First-principles data

Zr<sub>4</sub>CN (I4<sub>1</sub>md, tetragonal) by r2SCAN → D<sub>calc</sub> 6.49 g cm⁻³, decomposition energy (negative if stable) 32 meV/atom, cohesion energy 6.89 eV per atom, D(E<sub>F</sub>) 0.62 per eV per atom
CuPdTe4 (P2/m) by r²SCAN+rVV10 → D<sub>calc</sub> 7.79 g cm⁻³, decomposition energy (negative if stable) 15 meV/atom, cohesion energy 3.26 eV per atom, D(E<sub>F</sub>) 0.47 per eV per atom